With r2SCAN+rVV10, we obtain for the etch step (*Si)GeH(OH)2 + H(g) → *Si• + GeH2(OH)2(g) (H• breaking the last Ge-Si back bond, from the Ge side) on H-Si(111) surface with each top Si atom singly terminated (1.15 nm² cell) a change in outward dipole moment per cell after the reaction step and removal of any gaseous product, relative to the surface before the step of 0.03 e Å.

With r2SCAN+rVV10, we obtain for the reaction O-H* + Mg(EtCp)2 → O-Mg(EtCp)* + EtCpH (first ligand exchange) on α-cristobalite SiO₂(101) with a single-silanol density of 4.9 nm⁻² (1.63 nm² cell) a change in outward dipole moment per cell from the pre-reaction to the post-reaction surface (any gaseous product removed) of 0.55 e Å.